DFT results

| Formula | Symmetry | Case | Functional | Remark | Result | measured |
|---|---|---|---|---|---|---|
| TiSi₄C₅ | P3m1 | - | DFT-PBE | - | calculated Eg 1.23 eV | - |
| LiMg₃Mn₂H₁₂ | R3̄m | - | DFT-r2SCAN | - | cell volume per atom 7.7 A^3/atom | - |
| TlAuTe | Cmcm | - | r2SCAN+rVV10 | - | density ρ 9.04 g/cm^3; cohesion energy 3.05 eV atom⁻¹ | - |
| TlAuS₂ | Cmcm | NM calculation | r2SCAN+rVV10 | - | cell volume per atom 28.1 A^3/atom | - |
| Fe2IrTcO8 | Imm2 | - | DFT-r2SCAN | - | density ρ 7.04 g/cm^3; cohesion energy 5.19 eV atom⁻¹; DOS at the Fermi level 0.198 per eV per atom | - |
| CsLuCdTe3 | Cmcm | - | DFT-PBE | - | calculated smallest direct gap 1.54 eV | - |
| TlMnF₄ | C2/c | - | r2SCAN+U | the magnetic order is undecided | maximum atomic magnetic moment μ_max 3.29 μB; spontaneous magnetization 0.51 T; energy of the lowest non-ferromagnetic order relative to the ferromagnetic state 0.0 meV per magnetic atom | TlMnF4 (phase not stated): ordered moment 3.13 μB (for Mn, 1.34 K, neutron powder diffraction) |
| Cs₃SbS₃ | R3c | - | a learned potential, on a structure that the potential relaxed and DFT didn't | - | equilibrium volume V0 from ML force field relaxation only (no DFT relaxation) 37.41 A^3/atom; MLIP formation energy (MLIP-relaxed structure, no DFT relaxation) -1.152 eV atom⁻¹; machine-learned force field energy above the hull of competing phases (MLFF-optimised geometry, not optimised by DFT) 17 meV/atom | - |